compound & space group & system & theory & result \\
\hline
niobium sulfide NbS$_{2}$ & - & ultrathin sheet & PBE & cell length a 3.345 angstrom; average nearest-neighbor distance ⟨d$_{NN}$⟩ 2.483 angstrom; thickness excluding van der Waals radii 3.123 angstrom \\
In$_{2}$PSb & P$\bar{4}$m2, No. 115 & - & r2SCAN & volume 30.2 A^3/atom \\